[r2SCAN+U shifted to the HSE06 gap] monoclinic BiFeO₄Sr [P2₁/m]: RI at 589 nm (along b) = 2.03, refractive index approximately perpendicular to (001) at a wavelength of 589 nm = 2.06, refractive index at 589 nm for light polarized at 7° to a = 2.10
[r2SCAN shifted to the HSE06 gap] monoclinic Cu₄Dy₄Rb₂S₉ [C2/m]: refractive index at 589 nm for light polarized at 17° to a = 2.59, RI at 589 nm (along b) = 2.64, refractive index at 36° from [001] at a wavelength of 589 nm = 2.75
[r2SCAN shifted to the HSE06 gap] SrY2O4 [Pnma]: n (E ∥ a, λ = 589 nm) = 1.92, RI at 589 nm (along b) = 1.95, refractive index n_c at 589 nm = 1.94
[r2SCAN+rVV10 shifted to the HSE06 gap] monoclinic I₄KOTa [C2]: RI at 589 nm (along b) = 2.37, n(589 nm, E ⊥ ab) = 2.93, n (E ∥ a, λ = 589 nm) = 3.23
[r2SCAN shifted to the HSE06 gap+SOC] orthorhombic IPoSc [Pmmn]: n (E ∥ a, λ = 589 nm) = 3.19, RI at 589 nm (along b) = 3.89, refractive index n_c at 589 nm = 3.03
[r2SCAN+rVV10 shifted to the HSE06 gap] trigonal AgLuP₂S₆ [P3̄1c]: n_o(589 nm) = 2.64, refractive index n_c at 589 nm = 2.36
[r2SCAN+U+rVV10 shifted to the HSE06 gap] trigonal CeCl₆KV [P3̄1c]: n_o(589 nm) = 1.67, refractive index n_c at 589 nm = 1.63
[r2SCAN shifted to the HSE06 gap] Cs3AmSb2O6 [P-3m1]: n_o(589 nm) = 1.92, refractive index n_c at 589 nm = 1.82
[r2SCAN+rVV10 shifted to the HSE06 gap] rhombohedral Po₂RbSc [R3̄m]: n_o(589 nm) = 3.90, refractive index n_c at 589 nm = 2.99
[r2SCAN+rVV10 shifted to the HSE06 gap] trigonal Br₆LiNaNp [P3̄1c]: n_o(589 nm) = 1.93, refractive index n_c at 589 nm = 1.91
[r2SCAN shifted to the HSE06 gap] monoclinic CrCuS₄Zr [P2/m]: refractive index at 33° from [001] at a wavelength of 589 nm = 3.53, RI at 589 nm (along b) = 3.70, refractive index at 589 nm for light polarized at 31° to a = 4.24
[r2SCAN+U shifted to the HSE06 gap] CuMn2(AsO4)2 [P-1]: refractive index at 28° from [001] at a wavelength of 589 nm = 1.81, real part of the refractive index at 589 nm with the electric field 10° off the b axis = 1.96, refractive index at 589 nm for light polarized at 41° to a = 2.06